Computed values

## tetragonal Au-Al compound AuAl (P4/nmm)
DFT-LDA results
average DOS within approximately ±0.4 eV of the Fermi level: 0.274 states/eV per atom

## tetragonal Zn$_2$SiO$_4$ (I$\bar{4}$2m)
vdW-DF results
electron effective mass: 0.35 m₀

## rhombohedral zirconium niobium carbide (ZrNb$_3$C$_3$) (R3m), under 3 GPa
HSE03 results
remark: doubtful: the average over energy may be far from the value at the Fermi level itself, and can even change the other way
average DOS within approximately ±0.2 eV of the Fermi level: 0.592 states/eV per atom

## monoclinic Rh-Sn-Pb compound Rh$_{10}$SnPb (C2/m), +2% [100] uniaxial strain
DFT (PBEsol) results
volume: 15 Å³ per atom

## Mg4Cu3In (P4/mmm)
HSE06 hybrid DFT results
bulk modulus B$_0$: 60 GPa

## tetragonal Co-Ni-Ag compound Co$_2$Ni$_3$Ag (P4/mmm), +0.75% equibiaxial strain in (001)
EAM (force field) results
wavenumber of the lowest-lying optical phonon at the Brillouin zone centre (negative if imaginary): 73.91 cm-1

## monoclinic Nb-Rh compound NbRh (P2/m), under 12 GPa
optB86b-vdW results
average DOS within approximately ±0.2 eV of the Fermi level: 0.950 states/eV per atom

## rhombohedral MnSiO$_3$ (R$\bar{3}$), in the MnGeO$_3$ lattice
r2SCAN meta-GGA results
wavenumber of the lowest-lying optical phonon at the Brillouin zone centre (negative if imaginary): 140.3 cm-1